Calculations on a film with its surfaces parallel to the (0001) planes of LaBr3 (ca. 11 Å thick) with DFT-LDA yield an IP of 6.6 eV.
With r2SCAN meta-GGA, we obtain for K2PdF3Br (010) (Amm2, No. 38) (9.9 Å thick film) an IP of 5.4 eV.
Calculations on AcGaF6 (11-20) (R-3m, No. 166) (3.6 Å thick film) with GAM yield an IP of 8.8 eV.
With PBEsol+U, we obtain for CuAsO4 (110) (I41md, No. 109) (4.5 Å thick film) an IP of 8.3 eV.